Computed values

TlLaInCuCl6 [R3] by PBEsol → electron effective mass 0.78 electron masses
rhombohedral La2MnNiO6 [R-3], Mg substituting for Ni, 1 in 4 by r2SCAN → lattice constant a 5.506 Å, lattice constant c 13.22 Å, mean distance from the doped site to its 6 nearest neighbours 2.031 Å, change in volume per atom 0.194 %
rhombohedral Os5Ru4As6 [R3] by N12 → theoretical band gap 0.0 eV
tetragonal CaRhAl5 [P4/mmm], Ca-site La, 1 in 4 by r2SCAN (remark: doubtful) → substitution energy -0.6 eV
trigonal ZrTa3Al2C2 (11-20) [P3m1], 6.2 Å film by HSE06 → theoretical band gap 0.0 eV
tetragonal CaRh2Al2 (100) [P4/mbm], 11.1 Å film by r2SCAN → work function 4.4 eV
NaAg3ZrSeS3 [R3m] by GAM → bulk modulus 23 GPa
Zr2Cu2Zn [P4/mbm], neutral Zr vacancy, 30-atom cell, from the pure elements by r2SCAN+SOC (remark: doubtful: it includes the strain energy of another functional's geometry) → formation energy 2.8 eV
trigonal Cs2ThI6 [P-3m1], I-site Cl, 1 in 18 by PBEsol → substitution energy -0.9 eV
tetragonal Y5InSe4 [I4/m] by HSE06 → theoretical band gap 0.0 eV
tetragonal Al4Si2SeS [I-4] by PBEsol → theoretical band gap 0.9 eV
Fr2Na3Br5 [C2/m], (010) surface, 7.0 Å film by rMS-RPBEl (remark: doubtful: it includes the strain energy of another functional's geometry) → surface energy 0.1 J/m²
triclinic TiAlV2C4 [P-1], neutral C-site vacancy (next to 2 Al, 1 Ti and 3 V), 32-atom cell, from the pure elements by SevenNet-0 (machine-learned potential) → formation energy -0.9 eV
tetragonal Mg3ZrIr4 [P4/mmm], Ir-site Pt, 1 in 16 by MS-B86bl (remark: doubtful: it includes the strain energy of another functional's geometry) → substitution energy -1.1 eV
GaBP2 [P3m1], (11-20) surface, 3.5 Å film by PBEsol → electron affinity 4.2 eV
Ti2AlC MAX phase [P63/mmc], O substituting for C, 1 in 8 by vdW-DF2 → density of states within about 0.4 eV of the Fermi level 0.433 states/eV per atom